Calculated properties

Compound & Space group & Case & Functional & Result \\
\hline
Ru$_{3}$Si & #123 & (100)-oriented surface, RuSi termination above 2 Ru and, on the other side, 2 Ru termination above RuSi & r²SCAN & mean surface energy 3.09 J/m²; mean tensile surface stress averaged over directions 2.9 N/m \\
BeZnGe$_{2}$As$_{4}$ & #82 & (001)-oriented surface, a half layer of As termination above ZnGe and, on the other side, a half layer of As termination above BeGe & r²SCAN & mean surface energy 0.92 J/m²; empty surface states below conduction bottom 0.42 eV; mean tensile surface stress averaged over directions 0.9 N/m \\
Zn$_{3}$Te$_{2}$Se & #9 & (13$\bar{3}$)-oriented surface, a half layer of Zn termination above Zn$_{4}$Te$_{4}$Se$_{2}$ and, on the other side, a half layer of Zn termination above Zn & r²SCAN+rVV10 & mean surface energy 0.55 J/m²; filled surface states above valence top 0.35 eV; empty surface states below conduction bottom 0.50 eV; mean tensile surface stress averaged over directions 0.4 N/m \\
Cu$_{2}$Ga$_{2}$TeS$_{3}$ & #5 & (001)-oriented surface, Cu termination above Te and, on the other side, S termination above Ga & r²SCAN & mean surface energy 0.46 J/m²; mean tensile surface stress averaged over directions 0.4 N/m \\
ScHf$_{2}$Fe$_{3}$ & #123 & (100)-oriented surface, 3 Fe termination above ScHf$_{2}$ and, on the other side, ScHf$_{2}$ termination above 3 Fe & r²SCAN & mean surface energy 2.96 J/m²; mean tensile surface stress averaged over directions 1.1 N/m \\
W$_{3}$Mo & #123 & (001)-oriented surface, WMo termination above 2 W and, on the other side, 2 W termination above WMo & r²SCAN & mean surface energy 4.19 J/m²; mean tensile surface stress averaged over directions 2.6 N/m \\
Ba$_{9}$Sn$_{3}$N$_{2}$ & #164 & (10$\bar{1}$0)-oriented surface, 2 Ba termination above SnN and, on the other side, BaSn termination above 2 Ba & r²SCAN & mean surface energy 0.47 J/m²; mean tensile surface stress averaged over directions 0.2 N/m \\
Co4ZnSi3 & R3 & (01-12) surface, ending in Zn over Si and, on the other side, ending in CoSi over Co & r²SCAN & mean surface energy 2.10 J/m²; mean tensile surface stress averaged over directions 2.4 N/m \\